Within DFT (r2SCAN), zinc-blende SiC (3C, F-43m) with 3.7% B substitution on the Si sublattice (1.8×10²¹ dopants/cm³) (periodic charge-neutral doping, pristine r2SCAN lattice constants) (remark: not checked against measurements) is found to have a SOC correction to EV − EF in a rigid-band model of the pristine host at equal hole density of 0.005 eV. Within DFT (r2SCAN), As-site-doped InAs (F-43m) with 6.6×10²⁰ C atoms per cm³ (3.7% of that sublattice) (periodically arranged neutral dopants, cell fixed to the undoped r2SCAN+rVV10 one) (remark: not checked against measurements) is found to have a SOC correction to EV − EF in a rigid-band model of the pristine host at equal hole density of 0.097 eV. Ge:In (Fd-3m, 3.12 at.% substitutional, N_In = 1.4×10²¹ cm⁻³) (periodic array of neutral dopants, at the undoped r2SCAN lattice, conduction band edge taken at L) was studied in DFT (r2SCAN) (remark: not checked against measurements), where its SOC correction to EV − EF in a rigid-band model of the pristine host at equal hole density equals 0.092 eV. 2H-MoSe2 (P63/mmc) with Cl on 2.08% of the Se sites (6.7×10²⁰ cm⁻³) (bulk layered crystal, periodic array of neutral dopants, at the undoped r2SCAN+rVV10 lattice) was studied in r2SCAN on r2SCAN+rVV10 geometries (remark: not checked against measurements), where its difference in Fermi level depth in the conduction band (with SOC minus without, undoped host, rigid bands, equal electron count) equals -0.001 eV. P-site-doped InP (F-43m) with 7.3×10²⁰ C atoms per cm³ (3.7% of that sublattice) (periodically arranged neutral dopants, cell fixed to the undoped r2SCAN+rVV10 one) was studied in DFT (r2SCAN) (remark: not checked against measurements), where its SOC correction to EV − EF in a rigid-band model of the pristine host at equal hole density equals 0.027 eV. Within r2SCAN on r2SCAN+rVV10 geometries, hexagonal 2H-MoSe2 (P63/mmc) with Se sites 2.08% occupied by P (6.7×10²⁰ dopants/cm³) (layered bulk crystal, periodically repeated neutral dopants, lattice parameters fixed at the undoped r2SCAN+rVV10 values) (remark: not checked against measurements) is found to have a SOC correction to EV − EF in a rigid-band model of the pristine host at equal hole density of 0.000 eV. Within DFT (r2SCAN), SiGe (F-43m) with Tl on 6.25% of the Ge sites (1.5×10²¹ cm⁻³) (ordered alloy, periodic array of neutral dopants, at the undoped r2SCAN lattice) (remark: not checked against measurements) is found to have a SOC correction to EV − EF in a rigid-band model of the pristine host at equal hole density of 0.056 eV. Within DFT (r2SCAN), the F-43m phase of InP with Se-for-P substitution at 6.25% of the P positions (doping level 1.2×10²¹ cm⁻³) (periodically arranged neutral dopants, cell fixed to the undoped r2SCAN+rVV10 one) (remark: not checked against measurements) is found to have a difference in Fermi level depth in the conduction band (with SOC minus without, undoped host, rigid bands, equal electron count) of -0.002 eV. Within DFT (r2SCAN), Ge-site-doped SiGe (F-43m) with 3.7×10²⁰ Al atoms per cm³ (1.56% of that sublattice) (ordered alloy, neutral dopants in a periodic supercell, undoped r2SCAN lattice parameters) (remark: not checked against measurements) is found to have a SOC correction to EV − EF in a rigid-band model of the pristine host at equal hole density of 0.053 eV. zinc-blende SiC (3C, F-43m) with 3.7% Te substitution on the Si sublattice (1.8×10²¹ dopants/cm³) (neutral dopants in a periodic supercell, lattice constants fixed at the undoped r2SCAN values, -43m site symmetry) was studied in DFT (r2SCAN) (remark: not checked against measurements; another form is close in energy, and other methods may prefer it), where its difference in Fermi level depth in the conduction band (with SOC minus without, undoped host, rigid bands, equal electron count) equals 0.000 eV. Within DFT (r2SCAN), In-site-doped InAs (F-43m) with 6.6×10²⁰ Zn atoms per cm³ (3.7% of that sublattice) (periodically arranged neutral dopants, cell fixed to the undoped r2SCAN+rVV10 one) (remark: not checked against measurements) is found to have a SOC correction to EV − EF in a rigid-band model of the pristine host at equal hole density of 0.097 eV. Si3Ge (P-4m2) with B on 2.08% of the Si sites (7.5×10²⁰ cm⁻³) (ordered alloy, periodic array of neutral dopants, site beside 4 Si, at the undoped r2SCAN lattice, site symmetry -42m) was studied in DFT (r2SCAN) (remark: not checked against measurements; another form is close in energy, and other methods may prefer it), where its SOC correction to EV − EF in a rigid-band model of the pristine host at equal hole density equals 0.036 eV. Within DFT (r2SCAN), Ge (Fd-3m) with Sb on 0.463% of the Ge sites (2.0×10²⁰ cm⁻³) (periodic array of neutral dopants, at the undoped r2SCAN lattice, conduction band edge taken at L) (remark: not checked against measurements) is found to have a difference in Fermi level depth in the conduction band (with SOC minus without, undoped host, rigid bands, equal electron count) of 0.000 eV. Si3Ge (P-4m2) doped with indium to 7.5×10²⁰ cm⁻³ (2.08% of the silicon sites) (ordered alloy, periodic array of neutral dopants, site beside 2 Si and 2 Ge, at the undoped r2SCAN lattice, site symmetry mm2) was studied in DFT (r2SCAN) (remark: not checked against measurements; another form is close in energy, and other methods may prefer it), where its SOC correction to EV − EF in a rigid-band model of the pristine host at equal hole density equals 0.036 eV. Within DFT (r2SCAN), Ga-site-doped GaAs (F-43m) with 8.1×10²⁰ Zn atoms per cm³ (3.7% of that sublattice) (periodic charge-neutral doping, pristine r2SCAN lattice constants) (remark: not checked against measurements) is found to have a SOC correction to EV − EF in a rigid-band model of the pristine host at equal hole density of 0.097 eV. Ge-site-doped SiGe (F-43m) with 8.7×10²⁰ Al atoms per cm³ (3.7% of that sublattice) (ordered alloy, neutral dopants in a periodic supercell, undoped r2SCAN lattice parameters) was studied in DFT (r2SCAN) (remark: not checked against measurements), where its SOC correction to EV − EF in a rigid-band model of the pristine host at equal hole density equals 0.055 eV.